{"compound": "pristine Cu(111)", "system": "RuO4 adsorbed on a full inhibitor layer of acetic acid (bound by AcOH → C2H3O2* + ½ H2; 6.7 per nm²), lateral cell area 1.48 nm², under 10 Pa of gas", "method": "transition-state theory on rev-vdW-DF2//r2SCAN+rVV10", "remark": "not checked against measurements; the adsorbed precursor is ionized, so this holds only at about one per cell; with estimated vibrations", "lg θ_eq for molecular adsorption at 250 °C, with no reactions considered": -5.2}
{"compound": "methylated amorphous SiO2 (a model of SiOCH), with 2.8 Si-CH3 and 1.4 OH per nm²", "system": "bis(2,4-dimethylpentadienyl)ruthenium adsorbed on a full inhibitor layer of (dimethylamino)trimethylsilane (bound by SiMe3(NMe2) + H* → SiC3H9* + C2H7N; 0.7 per nm²), 1.45 nm² cell, gas at 10 Pa", "method": "transition-state theory on ωB97M-V//r2SCAN+rVV10", "remark": "not checked against measurements; one patch of a glass that a learned potential made; the slab may have a lower form; with estimated vibrations", "lg θ_eq for molecular adsorption at 250 °C, with no reactions considered": -8.7}
{"compound": "pristine Ru(0001)", "system": "1,3-diisopropylimidazol-2-ylidene adsorbed, lateral cell area 1.01 nm², under 10 Pa of gas", "method": "transition-state theory on rev-vdW-DF2//r2SCAN+rVV10", "remark": "this method missed its lab check on desorption; crowded by its periodic images", "lg θ_eq for molecular adsorption at 250 °C, with no reactions considered": 0.0}
{"compound": "a-Si3N4 slab terminated by NH2 (4.3 nm⁻²) and NH (4.3 nm⁻²)", "system": "H2O adsorbed on a full inhibitor layer of acetylacetone (enol) (bound by Hacac + NH2* → C5H7O2* + NH3; 3.4 per nm²), lateral cell area 1.16 nm², under 10 Pa of gas", "method": "transition-state theory on ωB97M-V//r2SCAN+rVV10", "remark": "r2SCAN+rVV10 missed its lab check on layers' densities and losses; one patch of a glass that a learned potential made; the slab has a lower form", "lg θ_eq for molecular adsorption at 250 °C, with no reactions considered": -8.4}
{"compound": "OH-terminated a-WO3 (4.1 OH/nm²) as a model for tungsten native oxide", "system": "pyridine adsorbed, lateral cell area 1.46 nm², under 10 Pa of gas", "method": "transition-state theory on HSE06-D3(BJ)//r2SCAN+rVV10", "remark": "not checked against measurements; one patch of a glass that a learned potential made", "lg θ_eq for molecular adsorption at 250 °C, with no reactions considered": -2.5}
{"compound": "Cu native-oxide surrogate, Cu2O(100) with 5.6 bridging OH per square nanometer", "system": "HfCl4 adsorbed, lateral cell area 1.43 nm², under 10 Pa of gas", "method": "transition-state theory on rev-vdW-DF2//r2SCAN+rVV10", "remark": "not checked against measurements", "lg θ_eq for molecular adsorption at 250 °C, with no reactions considered": -1.1}
{"compound": "hydroxylated monoclinic ZrO2(-111), with 4.5 bridging OH per nm²", "system": "MoO2Cl2 adsorbed on a full inhibitor layer of butylphosphonic acid (bound by BuPO3H2 + OH* → PC4H10O3* + H2O; 4.5 per nm²), 1.33 nm² cell, gas at 10 Pa", "method": "transition-state theory on ωB97M-V//r2SCAN+rVV10", "remark": "not checked against measurements; the reference layer relaxed to a lower form; with estimated vibrations", "lg θ_eq for molecular adsorption at 400 °C, with no reactions considered": -9.2}
{"compound": "clean TiN(100)", "system": "tricarbonyl(trimethylenemethane)ruthenium adsorbed on a full inhibitor layer of acetic acid (bound by AcOH → C2H3O2* + ½ H2; 5.6 per nm²), lateral cell area 1.78 nm², under 10 Pa of gas", "method": "transition-state theory on r2SCAN+rVV10", "remark": "not checked against measurements; with estimated vibrations", "lg θ_eq for molecular adsorption at 250 °C, with no reactions considered": -9.8}
{"compound": "pristine W(110)", "system": "acetone adsorbed, lateral cell area 1.13 nm², under 10 Pa of gas", "method": "transition-state theory on optB88-vdW//r2SCAN+rVV10", "remark": "not checked against measurements; the adsorbed molecule has a nearly broken bond", "lg θ_eq for molecular adsorption at 250 °C, with no reactions considered": 0.0}
{"compound": "amorphous MoO3, OH coverage 4.1 nm⁻² (native MoOx model)", "system": "ethanol adsorbed, lateral cell area 1.46 nm², under 10 Pa of gas", "method": "transition-state theory on rev-vdW-DF2//r2SCAN+rVV10", "remark": "not checked against measurements; one patch of a glass that a learned potential made", "lg θ_eq for molecular adsorption at 250 °C, with no reactions considered": -3.0}
{"compound": "amorphous HfO2 surface with an OH density of 6.7 nm⁻²", "system": "tricarbonyl(trimethylenemethane)ruthenium adsorbed on a full inhibitor layer of ethanol (bound by EtOH + OH* → C2H5O* + H2O; 5.9 per nm²), less one molecule per cell,, lateral cell area 1.19 nm², under 10 Pa of gas", "method": "transition-state theory on rev-vdW-DF2//r2SCAN+rVV10", "remark": "not checked against measurements; one patch of a glass that a learned potential made; with estimated vibrations", "lg θ_eq for molecular adsorption at 250 °C, with no reactions considered": -9.7}
{"compound": "amorphous TiO2 surface with an OH density of 4.1 nm⁻²", "system": "dimethylbis(methylcyclopentadienyl)hafnium adsorbed, lateral cell area 1.46 nm², under 10 Pa of gas", "method": "transition-state theory on optB88-vdW//r2SCAN+rVV10", "remark": "not checked against measurements; one patch of a glass that a learned potential made", "lg θ_eq for molecular adsorption at 250 °C, with no reactions considered": -1.4}
{"compound": "pristine Pt(111)", "system": "Mo(CO)6 adsorbed, lateral cell area 1.07 nm², under 10 Pa of gas", "method": "transition-state theory on rev-vdW-DF2//r2SCAN+rVV10", "remark": "this method missed its lab check on desorption; a lower, reacted state exists; its electronic state is in doubt", "lg θ_eq for molecular adsorption at 250 °C, with no reactions considered": 0.0}
{"compound": "amorphous Al2O3 surface with an OH density of 7.2 nm⁻²", "system": "pyridine adsorbed, lateral cell area 1.11 nm², under 10 Pa of gas", "method": "transition-state theory on r2SCAN+rVV10", "remark": "not checked against measurements; includes a surface proton's move; one patch of a glass that a learned potential made; the slab has a lower form", "lg θ_eq for molecular adsorption at 250 °C, with no reactions considered": -0.2}
{"compound": "bare Mo(110)", "system": "MoO2Cl2 adsorbed on a full inhibitor layer of hexanethiol (bound by HexSH → C6H13* + S* + ½ H2; 2.6 per nm²), 1.54 nm² cell, gas at 10 Pa", "method": "transition-state theory on rev-vdW-DF2//r2SCAN+rVV10", "remark": "not checked against measurements; the inhibitors move aside, over an unknown barrier; with estimated vibrations", "lg θ_eq for molecular adsorption at 400 °C, with no reactions considered": 0.0}
{"compound": "amorphous Si2N2O surface model with NH2, OH and NH groups at respective areal densities of 1.7, 3.4 and 3.4 nm⁻²", "system": "tricarbonyl(trimethylenemethane)ruthenium adsorbed, lateral cell area 1.18 nm², under 10 Pa of gas", "method": "transition-state theory on HSE06-D3(BJ)//r2SCAN+rVV10", "remark": "not checked against measurements; one patch of a glass that a learned potential made; the slab has a lower form", "lg θ_eq for molecular adsorption at 250 °C, with no reactions considered": -6.5}